Calculated properties

amorphous SiO2 with 4.1 OH per nm², HfCl4 adsorbed on a full inhibitor layer of benzoic acid (bound by PhCOOH + OH* → C7H5O2* + H2O; 3.4 per nm²), 1.45 nm² cell, gas at 10 Pa by transition-state theory on optB88-vdW//r2SCAN+rVV10 (remark: not checked against measurements; one patch of a glass that a learned potential made; the slab has a lower form; with estimated vibrations) → log10 of the equilibrium fractional coverage by the intact molecule, ignoring reactions (250 °C) -3.7
Mo(110), with half a layer of O in threefold hollows (2×1), HfCl4 adsorbed on a full inhibitor layer of aniline (bound by aniline → C6H6N* + ½ H2; 3.9 per nm²), less one molecule per cell,, 1.82 nm² cell, gas at 10 Pa by transition-state theory on rev-vdW-DF2//r2SCAN+rVV10 (remark: not checked against measurements; it binds more strongly between the inhibitors; rates may be too high at low temperature; with estimated vibrations) → log10 of the equilibrium fractional coverage by the intact molecule, ignoring reactions (250 °C) -8.3
bare (0001) face of ruthenium, RuO4 adsorbed on a full inhibitor layer of 1-hexyne (bound by BuCCH → C6H9* + ½ H2; 6.3 per nm²), cell footprint 1.57 nm², gas pressure set to 10 Pa by transition-state theory on r2SCAN+rVV10 (remark: not checked against measurements; the adsorbed precursor is ionized, so this holds only at about one per cell; with estimated vibrations) → log10 of the equilibrium fractional coverage by the intact molecule, ignoring reactions (250 °C) -4.3
TiN(111), with a full layer of NH in the places of the next N, MoOCl4 adsorbed, 0.93 nm² cell, gas at 10 Pa by transition-state theory on optB88-vdW//r2SCAN+rVV10 (remark: not checked against measurements; crowded by its periodic images; the adsorbed molecule is an ion) → log10 of the equilibrium fractional coverage by the intact molecule, ignoring reactions (250 °C) 0.0
bare (110) face of tungsten, bis(cyclopentadienyl)dihydridomolybdenum adsorbed on a full inhibitor layer of aniline (bound by aniline → C6H6N* + ½ H2; 2.7 per nm²), cell footprint 1.48 nm², gas pressure set to 10 Pa by transition-state theory on rev-vdW-DF2//r2SCAN+rVV10 (remark: not checked against measurements; with estimated vibrations) → log10 of the equilibrium fractional coverage by the intact molecule, ignoring reactions (250 °C) -6.3
(0001) facet of wurtzite-type ZnO bearing 5.6 bridging hydroxyl (OH) groups per square nanometer, Mo(CO)6 adsorbed, cell footprint 1.08 nm², gas pressure set to 10 Pa by transition-state theory on ωB97M-V//r2SCAN+rVV10 (remark: not checked against measurements; the polar slab has an unscreened field) → log10 of the equilibrium fractional coverage by the intact molecule, ignoring reactions (250 °C) -8.1
pristine (100) surface of TiC, tetrakis(dimethylamido)hafnium adsorbed, cell footprint 1.21 nm², gas pressure set to 10 Pa by transition-state theory on rev-vdW-DF2//r2SCAN+rVV10 (remark: not checked against measurements) → log10 of the equilibrium fractional coverage by the intact molecule, ignoring reactions (250 °C) 0.0
H-terminated Ge(100)-(2×1), one H per surface dimer atom, aniline adsorbed, cell footprint 1.28 nm², gas pressure set to 10 Pa by transition-state theory on r2SCAN+rVV10 (remark: not checked against measurements) → log10 of the equilibrium fractional coverage by the intact molecule, ignoring reactions (250 °C) -9.0
amorphous HfO2 with 6.7×10¹⁴ OH/cm², H2O adsorbed on a full inhibitor layer of iodoethane (bound by EtI → C2H5* + I*; 1.7 per nm²), cell footprint 1.19 nm², gas pressure set to 10 Pa by transition-state theory on HSE06-D3(BJ)//r2SCAN+rVV10 (remark: r2SCAN+rVV10 missed its lab check on layers' densities and losses; one patch of a glass that a learned potential made) → log10 of the equilibrium fractional coverage by the intact molecule, ignoring reactions (250 °C) -5.5
a-Si3N4 with an areal density of 4.3 per nm² for NH2 and 4.3 per nm² for NH, H2O adsorbed on a full inhibitor layer of 1,2,4-triazole (bound by triazole + NH2* → C2H2N3* + NH3; 3.4 per nm²), cell footprint 1.16 nm², gas pressure set to 10 Pa by transition-state theory on rev-vdW-DF2//r2SCAN+rVV10 (remark: r2SCAN+rVV10 missed its lab check on layers' densities and losses; one patch of a glass that a learned potential made; the slab has a lower form) → log10 of the equilibrium fractional coverage by the intact molecule, ignoring reactions (250 °C) -6.0
bare Cu(111), (cyclopentadienyl)tris(dimethylamido)hafnium adsorbed on a full inhibitor layer of butanoic acid (bound by nPrCOOH → C4H7O2* + ½ H2; 6.1 per nm²), less one molecule per cell,, 1.48 nm² cell, gas at 10 Pa by transition-state theory on r2SCAN+rVV10 (remark: not checked against measurements; with estimated vibrations) → log10 of the equilibrium fractional coverage by the intact molecule, ignoring reactions (250 °C) -10.3
bare (0001) face of cobalt, dicarbonyl(cyclopentadienyl)cobalt adsorbed on a full inhibitor layer of acetylacetone (enol) (bound by Hacac → C5H7O2* + ½ H2; 2.7 per nm²), cell footprint 1.47 nm², gas pressure set to 10 Pa by transition-state theory on rev-vdW-DF2//r2SCAN+rVV10 (remark: not checked against measurements; with estimated vibrations) → log10 of the equilibrium fractional coverage by the intact molecule, ignoring reactions (250 °C) -9.5
OH-terminated disordered RuO2 layer on Ru(0001) at 3.8 OH/nm², modelling native ruthenium oxide, bis(ethylcyclopentadienyl)ruthenium adsorbed on a full inhibitor layer of acetic acid (bound by AcOH + OH* → C2H3O2* + H2O; 3.8 per nm²), less one molecule per cell,, cell footprint 1.57 nm², gas pressure set to 10 Pa by transition-state theory on rev-vdW-DF2//r2SCAN+rVV10 (remark: not checked against measurements; a better pose may have been missed; its electronic state is in doubt; one patch of a glass that a learned potential made; the reference layer relaxed to a lower form; with estimated vibrations) → log10 of the equilibrium fractional coverage by the intact molecule, ignoring reactions (250 °C) -7.7
hydroxylated m-ZrO2(-111) surface (4.5 bridging OH/nm²), (2,4-dimethylpentadienyl)(ethylcyclopentadienyl)ruthenium adsorbed, cell footprint 1.33 nm², gas pressure set to 10 Pa by transition-state theory on optB88-vdW//r2SCAN+rVV10 (remark: not checked against measurements) → log10 of the equilibrium fractional coverage by the intact molecule, ignoring reactions (250 °C) -4.3
bare (111) face of platinum, H2 adsorbed on a full inhibitor layer of 3-hexyne (bound by hexyne → C6H9* + ½ H2; 3.0 per nm²), cell footprint 1.67 nm², gas pressure set to 10 Pa by transition-state theory on r2SCAN+rVV10 (remark: this method missed its lab check on layers' densities and losses) → log10 of the equilibrium fractional coverage by the intact molecule, ignoring reactions (250 °C) -7.2
amorphous Al2O3 with 7.2×10¹⁴ OH/cm², MoO2Cl2 adsorbed on a full inhibitor layer of (dimethylamino)dimethyl(3,3,3-trifluoropropyl)silane (bound by SiMe2(C2H4CF3)(NMe2) + H* → SiC5H10F3* + C2H7N; 1.8 per nm²), less one molecule per cell,, cell footprint 1.11 nm², gas pressure set to 10 Pa by transition-state theory on rev-vdW-DF2//r2SCAN+rVV10 (remark: not checked against measurements; one patch of a glass that a learned potential made; the slab has a lower form; with estimated vibrations) → log10 of the equilibrium fractional coverage by the intact molecule, ignoring reactions (400 °C) -3.7